{"formula": "orthorhombic MoW2Si6", "sg": "Fmmm", "case": "As(Si) (next to 1 Mo, 5 Si and 4 W), 1 out of 18", "xc": "GGA-PBEsol", "cell length a [Å]": 4.539, "b [Å]": 7.843, "length of lattice vector c [Å]": 13.62, "average bond length at the dopant site (10 nearest neighbors) [Å]": 2.644, "change in average atomic volume [%]": 0.893}
{"formula": "RuSc", "case": "thin (110)-oriented layer, thickness of about 9 Å, with substitution of the outermost Sc by Nb", "xc": "GGA-PBE", "mean distance to the closest neighbouring atom [Å]": 2.653, "thickness t measured between outermost atomic centres [Å]": 6.614, "distance from a substituted site to the nearest host atom in the film [Å]": 2.599}
{"formula": "(100) tetragonal BiIn surface", "sg": "P4/nmm", "case": "14.9 Å slab", "xc": "DFT-LDA", "work function [eV]": 4.34}
{"formula": "(010) orthorhombic Nb2CN surface", "sg": "Pmmn", "case": "4.4 Å slab", "xc": "GGA-PBEsol", "γ_surf [J m⁻²]": 1.61}
{"formula": "In2GaP3", "sg": "Imm2", "xc": "PET-OMAD-S (machine-learned potential)", "volume [Å3/atom]": 23.5}
{"formula": "(11-20) trigonal PbSn2SeTe2 surface", "sg": "P3m1", "case": "4.4 Å slab", "xc": "RPBE", "remark": "doubtful: it includes the strain energy of another functional's geometry", "γ_surf [J m⁻²]": 0.03}
{"formula": "(11-20) trigonal In2AsSb surface", "sg": "P3m1", "case": "6.8 Å slab", "xc": "GGA-PBE", "electron affinity (EA) [eV]": 4.20}
{"formula": "hexagonal TiMg7", "sg": "P-6m2", "case": "Ag(Mg) (site 1 of 3), 1 out of 21", "xc": "BLYP", "remark": "doubtful", "total magnetization of the cell [μ_B]": 4.644}
{"formula": "BAlAsBi", "sg": "R3m", "case": "(11-20) surface, 7.9 Å film", "xc": "MS2", "remark": "doubtful: it includes the strain energy of another functional's geometry", "γ_surf [J m⁻²]": 0.77}
{"formula": "cubic Zn3P2", "sg": "Ia-3", "case": "S(P) (site 1 of 2), 1 out of 16", "xc": "r²SCAN", "calculated maximum bandgap in the neighbourhood of the Fermi energy [eV]": 0.738, "calculated HOMO-LUMO energy gap ΔE_HL [eV]": 0.000, "expt.": "undoped Zn3P2 (P42/nmc): band gap = 1.5 eV (300 K, direct)"}
{"formula": "zinc-blende CdSe", "case": "Sb(Se), 1 out of 16", "xc": "GGA-PBEsol", "cell length a [Å]": 6.113, "average bond length at the dopant site (4 nearest neighbors) [Å]": 2.726, "change in average atomic volume [%]": 1.130}
{"formula": "orthorhombic Li2NaKTe2", "sg": "Pmma", "xc": "HSE06@PBE", "calculated maximum bandgap in the neighbourhood of the Fermi energy [eV]": 2.792, "calculated HOMO-LUMO energy gap ΔE_HL [eV]": 2.792}
{"formula": "(100) orthorhombic Ga3PAs2 surface", "sg": "Imm2", "case": "3.9 Å slab", "xc": "GGA-PBEsol", "mean distance to the closest neighbouring atom [Å]": 2.336, "geometric slab thickness excluding atomic radii [Å]": 2.567, "minimum nearest-neighbour distance [Å]": 2.288}
{"formula": "TaNbMo2As8", "sg": "P1", "xc": "LAK", "remark": "doubtful: it includes the strain energy of another functional's geometry", "formation energy from the elements [eV atom⁻¹]": -0.29}
{"formula": "(11-20) rhombohedral Ti2NO surface", "sg": "R-3m", "case": "9.0 Å slab", "xc": "BLYP", "remark": "doubtful: it includes the strain energy of another functional's geometry", "γ_surf [J m⁻²]": 1.89}
{"formula": "rhombohedral ZnSnSe2", "sg": "R3m", "xc": "SevenNet-l3i5+D3(BJ) (machine-learned potential)", "volume [Å3/atom]": 26.8}